{"formula": "triclinic Na₄NpO₄(OH)₃·2H₂O", "sg": "P-1", "xc": "DFT-r2SCAN", "per-atom electron population of the occupied Np(6d) states": 1.8, "centroid of the occupied Np 6d PDOS (E_VBM = 0) [eV]": -3.07, "per-atom electron population of the occupied Np(5f) states": 3.6, "centroid of the occupied Np 5f PDOS (E_VBM = 0) [eV]": -1.68, "per-atom electron population of the occupied O(2p) states": 4.8, "centroid of the occupied O 2p PDOS (E_VBM = 0) [eV]": -2.13}
{"formula": "tetragonal SrNiPdSb₂", "sg": "P4/nmm", "xc": "DFT-r2SCAN", "per-atom electron population of the occupied Sb(5p) states": 3.8, "centre of gravity of the occupied Sb 5p states with respect to the Fermi energy [eV]": -3.45}
{"formula": "tetragonal Ca₂Rh₅Ga₂Sn", "sg": "P4/mbm", "xc": "DFT-r2SCAN", "per-atom electron population of the occupied Rh(4d) states": 8.6, "centre of gravity of the occupied Rh 4d states with respect to the Fermi energy [eV]": -2.26, "per-atom electron population of the occupied Ga(4s) states": 1.2, "centre of gravity of the occupied Ga 4s states with respect to the Fermi energy [eV]": -7.26, "per-atom electron population of the occupied Ga(4p) states": 2.2, "centre of gravity of the occupied Ga 4p states with respect to the Fermi energy [eV]": -3.31}
{"formula": "trigonal MnPtTeO₆", "sg": "P-31c", "xc": "r2SCAN+U", "per-atom electron population of the occupied Mn(3d) states": 5.1, "centroid of the occupied Mn 3d PDOS (E_VBM = 0) [eV]": -2.12, "per-atom electron population of the occupied Pt(5d) states": 7.6, "centroid of the occupied Pt 5d PDOS (E_VBM = 0) [eV]": -3.77, "per-atom electron population of the occupied Te(5s) states": 0.8, "centroid of the occupied Te 5s PDOS (E_VBM = 0) [eV]": -10.21}